hexagonal Ce3FeAlS7 (P63) / r2SCAN / splitting between the top valence band and the next same-spin band 0.01 eV / absolute energy difference between the majority- and minority-spin VBMs 0.02 eV
La2Ru2CP2 (C2/m) / r2SCAN / 400–700 nm absorption cross section per volume of a sphere in water in the small-particle limit 15 μm²/μm³ / 700–1350 nm absorption cross section per volume of a sphere in water in the small-particle limit 5.0 μm²/μm³
orthorhombic LaPdGa (Pnma) / r2SCAN / Fermi-level density of states 0.45 per eV per atom
monoclinic InGaF4 (C2/c) / r2SCAN+rVV10 / mean atoms-in-molecules (AIM) charge on In 0.93 e / mean atoms-in-molecules (AIM) charge on Ga 2.18 e / mean atoms-in-molecules (AIM) charge on F -0.78 e
triclinic C16H28CoN2O8 (P-1) / r2SCAN+rVV10 / net spin moment 0.05 Bohr magnetons per atom
La12Cu5Bi (Immm) / r2SCAN / EFG Vzz (Bi) -25.2 ×10²¹ V/m² / Bi quadrupolar asymmetry parameter ηQ 0.21 / abs(CQ) for Bi 257 MHz / highest pure quadrupole resonance frequency of bismuth 42.7 MHz
orthorhombic Rb3UO4 (Cmmm) / r2SCAN+U / net spin moment 0.00 Bohr magnetons per atom
orthorhombic YHfPt (Pnma) / r2SCAN / absorptive part of the interband relative permittivity at 0.5 eV 51 / absorptive part of the interband relative permittivity at 0.75 eV 29 / absorptive part of the interband relative permittivity at 1 eV 24 / absorptive part of the interband relative permittivity at 1.25 eV 19 / absorptive part of the interband relative permittivity at 1.5 eV 19 / absorptive part of the interband relative permittivity at 2 eV 17
rhombohedral Na2TlPuF6 (R3) / r2SCAN / shortest Na–F bond length 2.24 Å / shortest Pu–F bond length 2.30 Å / shortest Tl–F bond length 2.71 Å
Co2ZnGa (I4/mmm) / r2SCAN (remark: With all its spins parallel, the crystal lies 31 meV per spin above this order in r2SCAN, which is far less than in the model. So its spins don't follow the model, and none of these values can be relied on) / Néel transition temperature 259 K / mean-field transition temperature TMF 490 K / paramagnetic Curie temperature θp -817 K / magnon bandwidth 438 meV
SrRhF6 (R-3) / r2SCAN / net spin moment 0.12 Bohr magnetons per atom
Pt2InSn2 (P63/mmc) / r2SCAN / product of resistivity and electron mean free path along the least favourable axis 24.6 ×10⁻¹⁶ Ω m²